According to PBEsol, Ta→Ni substitution (Ta in place of Ni) at the Σ3 (111)[11̄0] symmetric tilt GB in CsCl-structure NiAl (A = 0.57 nm² per solute) (remark: not checked against measurements) has an energy change on moving the solute from a substitutional site in bulk NiAl to the most stable segregation site of -0.66 eV.

At the rev-vdW-DF2 level, W substituted at Ni sites of the NiAl(110)/graphene bilayer coincidence interface (solute density one per 1.04 nm², 9:20 coincidence cell, 30° rotation, graphene strained by 0.8% and -1.2%) (remark: not checked against measurements; an idealized interface, with no sites tried inside the graphene) shows an energy change on moving the solute from a substitutional site in bulk NiAl to the most stable segregation site of -0.04 eV.

At the RPBE level, substitutional Si on the Ni sublattice at the NiAl(110)/N-terminated wurtzite AlN(0001̄) coincidence interface (area per solute 0.93 nm², supercell with 8:11 surface cells, rotation angle 12.4°, in-plane strains in AlN of 3.7% and -2.7%) (remark: not checked against measurements; an idealized interface, with no sites tried inside the AlN) shows an energy change on moving the solute from a substitutional site in bulk NiAl to the most stable segregation site of -2.20 eV.